Simulation summary

## NiCp2 adsorbed on Ni/Si-terminated NiSi(111) precovered with 2.6 N(CH3)2 per nm², 1.54 nm² cell
rev-vdW-DF2 results
net charge of the adsorbed species by Bader analysis: -1.07 e
ΔΦ_ads: -0.01 eV
upper end of the adsorbate's harmonic vibrational spectrum: 3153 1/cm

## (CH3)2NNH2 on Rh(111) with 6.0 preadsorbed Cl atoms per nm², in-plane cell area 1.01 nm²
rev-vdW-DF2 results
net charge of the adsorbed species by Bader analysis: 0.36 e
ΔΦ_ads: -0.68 eV
upper end of the adsorbate's harmonic vibrational spectrum: 3339 1/cm

## NiCp(NO) adsorbed on Al/Ni-terminated NiAl(110) precovered with 2.1 CH3CH(CH2)CH3 per nm², 0.94 nm² cell
rev-vdW-DF2 results
net charge of the adsorbed species by Bader analysis: -1.67 e
ΔΦ_ads: -0.37 eV
upper end of the adsorbate's harmonic vibrational spectrum: 3157 1/cm

## CCHCHCHCHC on Pt(111)
rev-vdW-DF2 results
net charge of the adsorbed species by Bader analysis: -0.21 e
ΔWF on adsorption, 1.29 nm² per adsorbate: -0.87 eV
upper end of the adsorbate's harmonic vibrational spectrum: 3074 1/cm

## SiH3CH3* on Si-terminated tetragonal WSi2(112) with Br* preadsorbed at 6.4 nm⁻², in-plane cell area 1.24 nm²
rev-vdW-DF2 results
remark: the surface itself rearranges; the layer has a lower arrangement that the search missed
net charge of the adsorbed species by Bader analysis: 0.00 e
ΔΦ_ads: 0.00 eV
upper end of the adsorbate's harmonic vibrational spectrum: 3024 1/cm

## NH2 on N(CH3)2/Mo(321) at a precoverage of 3.6 N(CH3)2/nm², in-plane cell area 1.11 nm²
rev-vdW-DF2 results
net charge of the adsorbed species by Bader analysis: -0.49 e
ΔΦ_ads: -0.13 eV
upper end of the adsorbate's harmonic vibrational spectrum: 3382 1/cm

## OH on CH2CHCH2/Ir(211) at a precoverage of 1.8 CH2CHCH2/nm², in-plane cell area 1.09 nm²
rev-vdW-DF2 results
net charge of the adsorbed species by Bader analysis: -0.43 e
ΔΦ_ads: 0.09 eV
upper end of the adsorbate's harmonic vibrational spectrum: 3579 1/cm

## CH3CO(ads) on RuAl(110) with Al/Ru termination
rev-vdW-DF2 results
net charge of the adsorbed species by Bader analysis: -0.91 e
ΔWF on adsorption, 1.01 nm² per adsorbate: -0.22 eV
upper end of the adsorbate's harmonic vibrational spectrum: 3035 1/cm

## Si(OEt)4 adsorbed on θ-TaN(0001), with a full layer of NH in the places of the next N, non-dissociative adsorption, θ = 1.12 nm⁻²
r2SCAN+rVV10 results
remark: an idealized termination
net charge of the adsorbed species by Bader partitioning: -0.02 e
change in work function on adsorption (ΔΦ): -0.22 eV

## TiF4* on Al-terminated Al3Ti(110) precovered with 17.1 Al*/nm², in-plane cell area 1.4 nm²
rev-vdW-DF2 results
net charge of the adsorbed species by Bader analysis: -0.99 e
ΔΦ_ads: 0.14 eV
upper end of the adsorbate's harmonic vibrational spectrum: 738 1/cm

## adsorbed Si2Cl6 on Si-terminated NbSi2(10-12) carrying 5.2 pre-adsorbed Br per nm², in-plane cell area 1.53 nm²
rev-vdW-DF2 results
remark: the surface itself rearranges
net charge of the adsorbed species by Bader analysis: -0.03 e
ΔΦ_ads: -0.11 eV
upper end of the adsorbate's harmonic vibrational spectrum: 594 1/cm

## atomic Zn adsorbed on Ru(0001) precovered with 15.7 Zn per nm², 1.02 nm² cell
rev-vdW-DF2 results
net charge of the adsorbed species by Bader analysis: 0.06 e
ΔΦ_ads: -0.31 eV
upper end of the adsorbate's harmonic vibrational spectrum: 107 1/cm

## adsorbed SiH2I2 on 4H-SiC(0001):H with every surface Si site bearing one H, non-dissociative adsorption, θ = 1.02 nm⁻²
r2SCAN+rVV10 results
net charge of the adsorbed species by Bader partitioning: 0.01 e
shift in the local vacuum level above the surface upon adsorption: -0.04 eV

## MgCp2 adsorbed on a free monolayer of WS2, coverage 0.72 per nm², intact
r2SCAN+rVV10 results
net charge of the adsorbed species by Bader partitioning: 0.04 e
shift in the local vacuum level above the surface upon adsorption: -0.20 eV

## SiH2CH3 adsorbate on tetragonal MoSi2(112) (Si termination) precovered with CH3 at 6.5 nm⁻², in-plane cell area 1.24 nm²
rev-vdW-DF2 results
remark: the surface itself rearranges; the layer has a lower arrangement that the search missed; may include a further rebuilding of the surface
net charge of the adsorbed species by Bader analysis: -0.34 e
ΔΦ_ads: 0.04 eV
upper end of the adsorbate's harmonic vibrational spectrum: 3043 1/cm

## NiCp2 adsorbed on bare monoclinic ZrO2(-111), non-dissociative adsorption, θ = 0.75 nm⁻²
r2SCAN+rVV10 results
net charge of the adsorbed species by Bader partitioning: 0.06 e
shift in the local vacuum level above the surface upon adsorption: -0.67 eV
absolute Hirshfeld spin moment of the adsorbate: 1.94 μ_B

## SiH3SiH2SiH2 adsorbed on Si-terminated PtSi(011) (axes b < a < c) precovered with 4.4 PF3 per nm², 1.58 nm² cell
rev-vdW-DF2 results
remark: an adsorbed state may be short-lived; the layer has a lower arrangement that the search missed; the search may have missed a lower arrangement of the layer
net charge of the adsorbed species by Bader analysis: 0.12 e
ΔΦ_ads: -0.14 eV
upper end of the adsorbate's harmonic vibrational spectrum: 2167 1/cm

## CH3C adsorbed on the Al-terminated Ni2Al3(10-11) surface
rev-vdW-DF2 results
net charge of the adsorbed species by Bader analysis: -2.27 e
ΔWF on adsorption, 1.21 nm² per adsorbate: -0.11 eV
upper end of the adsorbate's harmonic vibrational spectrum: 2952 1/cm

## CO on 1 ML OH-capped Si(111) (one OH atop each top Si), non-dissociative adsorption, θ = 0.87 nm⁻²
r2SCAN+rVV10 results
remark: an idealized termination
net charge of the adsorbed species by Bader partitioning: 0.01 e
shift in the local vacuum level above the surface upon adsorption: -0.03 eV

## ZrCp(NMe2)3 adsorbed on bare β-Si3N4(0001), coverage 0.67 per nm², intact
r2SCAN+rVV10 results
remark: partly dissociated, with a bond stretched by over 18%; the surface is metastable, as it has a lower form
net charge of the adsorbed species by Bader partitioning: -0.37 e
shift in the local vacuum level above the surface upon adsorption: -0.64 eV